DFT results

* GeAs2Se5 in P4/mmm: r2SCAN+rVV10 energy of formation 0.09 eV/atom
* tetragonal MnFePd2 in P4/mmm: r²SCAN largest atomic moment 4.08 μB, magnetisation 0.00 T, size of the spin polarisation at Fermi level 0.00 %, lead of parallel spins over the best other order -23 meV per magnetic atom
* Fe2O(AsF6)4 in Pmc21: r2SCAN+U+rVV10 volume 13.9 Å³/atom
* tetragonal MnNi6Be3Si2 in P4/mmm: r²SCAN density 6.77 g/cm³, energy above competing phases 106 meV/atom, cohesive energy 4.72 eV/atom, states at Fermi level 0.39 per eV per atom
* massicot (lead(II) oxide): a photovoltaic cell's simulation (drift-diffusion, with HSE06's gap and AMSET on r2SCAN's bands) cell efficiency under the laser at 405 nm 0.00 %
* TiAl3-type Pd3Tl in I4/mmm: r²SCAN density 13.16 g/cm³, energy above competing phases 6 meV/atom, cohesive energy 3.84 eV/atom, states at Fermi level 0.33 per eV per atom
* Ag2GeO3 in Cmc21: DD-r2SCANH with spin-orbit coupling excess of the least direct gap over the band gap by DD-r2SCANH 0.38 eV
* BaMo2O7 in P-1: r²SCAN energy of formation -2.47 eV/atom